First-principles data

[r2SCAN + spin-orbit coupling] monoclinic C₁₀H₁₂F₂O₂S (space group No. 4): spin-orbit-induced spin splitting in the valence band = 0.00 meV, conduction band spin-splitting energy = 0.00 meV
[r2SCAN + spin-orbit coupling] hexagonal KNbS₂ (space group No. 194): spin-orbit-induced spin splitting in the valence band = 0.00 meV, spin-splitting coefficient αVB = 0.00 eV Å, conduction band spin-splitting energy = 0.00 meV, conduction-band spin-splitting coefficient α = 0.00 eV Å
[r2SCAN + spin-orbit coupling] orthorhombic (NH₄)₂Se₂ (space group No. 38): spin-orbit-induced spin splitting in the valence band = 0.00 meV, conduction band spin-splitting energy = 0.00 meV
[r2SCAN + spin-orbit coupling] K2AuAsS4 (space group P21/m): spin-orbit-induced spin splitting in the valence band = 0.00 meV, spin-splitting coefficient αVB = 0.00 eV Å, conduction band spin-splitting energy = 0.00 meV, conduction-band spin-splitting coefficient α = 0.00 eV Å
[r2SCAN + spin-orbit coupling] monoclinic CoGeS (space group No. 14): spin-orbit-induced spin splitting in the valence band = 0.00 meV, spin-splitting coefficient αVB = 0.00 eV Å, conduction band spin-splitting energy = 0.00 meV, conduction-band spin-splitting coefficient α = 0.00 eV Å
[r2SCAN + spin-orbit coupling] AgVBr6 (space group R-3): spin-orbit-induced spin splitting in the valence band = 0.00 meV, spin-splitting coefficient αVB = 0.00 eV Å, conduction band spin-splitting energy = 0.00 meV, conduction-band spin-splitting coefficient α = 0.00 eV Å
[r2SCAN + spin-orbit coupling] monoclinic ZnSn₃(P₂O₇)₂ (space group No. 14): spin-orbit-induced spin splitting in the valence band = 0.00 meV, spin-splitting coefficient αVB = 0.00 eV Å, conduction band spin-splitting energy = 0.00 meV, conduction-band spin-splitting coefficient α = 0.00 eV Å
[r2SCAN + spin-orbit coupling] Cu2HfTe2Se (space group C2/m): spin-orbit-induced spin splitting in the valence band = 0.00 meV, spin-splitting coefficient αVB = 0.00 eV Å, conduction band spin-splitting energy = 0.00 meV, conduction-band spin-splitting coefficient α = 0.00 eV Å
[r2SCAN + spin-orbit coupling] tetragonal C₁₂H₁₆AgBF₄N₄O₂ (space group No. 81): spin-orbit-induced spin splitting in the valence band = 7 meV, spin-splitting coefficient αVB = 0.06 eV Å, conduction band spin-splitting energy = 4 meV
[r2SCAN + spin-orbit coupling] monoclinic Rb₂CaZrSe₄ (space group No. 10): spin-orbit-induced spin splitting in the valence band = 0.00 meV, spin-splitting coefficient αVB = 0.00 eV Å, conduction band spin-splitting energy = 0.00 meV, conduction-band spin-splitting coefficient α = 0.00 eV Å
[r2SCAN + spin-orbit coupling] rhombohedral cadmium(II) telluride (space group No. 166): spin-orbit-induced spin splitting in the valence band = 0.00 meV, spin-splitting coefficient αVB = 0.00 eV Å, conduction band spin-splitting energy = 0.00 meV, conduction-band spin-splitting coefficient α = 0.00 eV Å
[r2SCAN + spin-orbit coupling] Ca2MgAl2Si3O12 (space group P1): spin-orbit-induced spin splitting in the valence band = 6 meV, conduction band spin-splitting energy = 0.00 meV
[r2SCAN + spin-orbit coupling] trigonal CsAgGa₂Cl₈ (space group No. 147): spin-orbit-induced spin splitting in the valence band = 0.00 meV, spin-splitting coefficient αVB = 0.00 eV Å, conduction band spin-splitting energy = 0.00 meV, conduction-band spin-splitting coefficient α = 0.00 eV Å
[r2SCAN + spin-orbit coupling] rhombohedral KLi₆TaO₆ (space group No. 166): spin-orbit-induced spin splitting in the valence band = 0.00 meV, spin-splitting coefficient αVB = 0.00 eV Å, conduction band spin-splitting energy = 0.00 meV, conduction-band spin-splitting coefficient α = 0.00 eV Å
[r2SCAN + spin-orbit coupling] monoclinic niobium(V) oxynitride (space group No. 12): spin-orbit-induced spin splitting in the valence band = 0.00 meV, spin-splitting coefficient αVB = 0.00 eV Å, conduction band spin-splitting energy = 0.00 meV, conduction-band spin-splitting coefficient α = 0.00 eV Å
[r2SCAN + spin-orbit coupling] orthorhombic K₅TaO₄Cl₂ (space group No. 38): spin-orbit-induced spin splitting in the valence band = 0.00 meV, conduction band spin-splitting energy = 0.00 meV